{"compound": "Mg2Si", "space_group": "Fm-3m", "measured": "band gap 0.8 eV (approximate value)", "method": "OFR2", "calculated bandgap energy [eV]": 0.30}
{"compound": "HfMn2P2", "space_group": "I4/mmm", "method": "GGA-PBEsol", "calculated bandgap energy [eV]": 0.00}
{"compound": "B1 C1 Ni2 Rh4 Sc2", "space_group": "P4/mmm", "system": "(2,2) superlattice", "method": "r²SCAN", "calculated bandgap energy [eV]": 0.00}
{"compound": "Ag2 Al3 Cu1 Mo1 W1", "space_group": "Pm", "system": "(2,2) superlattice", "method": "HSE06", "calculated bandgap energy [eV]": 0.00}
{"compound": "W2B3", "space_group": "Cmcm", "method": "GGA-PBEsol", "calculated bandgap energy [eV]": 0.00}
{"compound": "Cu1 Ga1 N1 Sr1", "space_group": "P4/nmm", "method": "HSE12s", "calculated bandgap energy [eV]": 0.00}
{"compound": "Ag2 Cd2 La1 P4 Sc1", "space_group": "P3m1", "system": "(2,2) superlattice", "method": "HSE06", "calculated bandgap energy [eV]": 1.08}
{"compound": "Ba1 Mg2 O8 Sr1", "space_group": "C2", "system": "(2,2) superlattice", "method": "HSE06", "calculated bandgap energy [eV]": 4.09}
{"compound": "Ag1 Cu2 Ir2 Nb2 Ru1", "space_group": "Pmmm", "system": "(2,2) superlattice", "method": "mBEEF", "calculated bandgap energy [eV]": 0.00}
{"compound": "Ga1 Ni1 Zn1", "space_group": "P42/mmc", "method": "r2SCAN+rVV10", "calculated bandgap energy [eV]": 0.00}
{"compound": "B1 C1 Ru2", "space_group": "P-6m2", "system": "(1,1) superlattice", "method": "AM05", "calculated bandgap energy [eV]": 0.00}
{"compound": "Au2 V1", "space_group": "C2/m", "method": "LAK", "calculated bandgap energy [eV]": 0.00}